DFT results

When the (010) surface of YBi2O2Cl5 [Cmcm] is calculated with HSE06, with the vacuum from r2SCAN+rVV10, the ionisation energy by HSE06 is 9.57 eV and the electron affinity by HSE06 at the most stable face is 6.11 eV.
When a (0001) slab of TlGaO₂ [R32] is calculated with HSE06, with the vacuum from r2SCAN, the ionisation energy by HSE06 is 5.80 eV and the electron affinity by HSE06 is 2.48 eV.
We ran HSE06, with the vacuum from r2SCAN+rVV10 on a (0001) slab of hafnium dichloride [R3̄m] and found that its ionisation energy by HSE06 is 3.96 eV and its electron affinity by HSE06 at the most stable face is 2.59 eV.
We ran HSE06, with the vacuum from r2SCAN+rVV10 on a (010) slab of tungsten difluoride dioxide [Fmm2] and found that its ionisation energy by HSE06 is 9.93 eV and its electron affinity by HSE06 at the most stable face is 5.52 eV.
We ran HSE06, with the vacuum from r2SCAN+rVV10 on the (001) surface of TlPb2O2Br [P4/nmm] and found that its ionisation energy by HSE06 is 3.62 eV and its electron affinity by HSE06 at the most stable face is 2.15 eV.
We ran HSE06, with the vacuum from r2SCAN+rVV10 on a (101̄) slab of HgTi(AsO₄)₂ [C2/m] and found that its ionisation energy by HSE06 is 9.52 eV and its electron affinity by HSE06 is 5.48 eV.
When a (100) slab of tantalum oxide dichloride [C2/m] is calculated with HSE06, with the vacuum from r2SCAN+rVV10, the ionisation energy by HSE06 is 6.37 eV and the electron affinity by HSE06 at the most stable face is 4.54 eV.
When a (001) slab of TlAlSi₂P₄ [P4̄2m] is calculated with HSE06, with the vacuum from r2SCAN+rVV10, the ionisation energy by HSE06 is 4.18 eV and the electron affinity by HSE06 is 2.84 eV.
When a (001) slab of LiAg₂TaS₄ [I4̄2m] is calculated with HSE06, with the vacuum from r2SCAN+rVV10, the ionisation energy by HSE06 is 6.65 eV and the electron affinity by HSE06 at the most stable face is 3.98 eV.
We ran HSE06, with the vacuum from r2SCAN+rVV10 on a (110) slab of Tl₂AlSe₂Br [I4̄m2] and found that its ionisation energy by HSE06 is 5.59 eV and its electron affinity by HSE06 at the most stable face is 3.82 eV.
When a (0001) slab of SnGeO₃ [R3̄] is calculated with HSE06, with the vacuum from r2SCAN+rVV10, the ionisation energy by HSE06 is 4.95 eV and the electron affinity by HSE06 at the most stable face is 2.35 eV.
We ran HSE06, with the vacuum from r2SCAN+rVV10 on a (100) slab of beryllium tungstate [I4̄] (against: GaAs) and found that its ionisation energy by HSE06 is 9.89 eV and its electron affinity by HSE06 is 3.62 eV.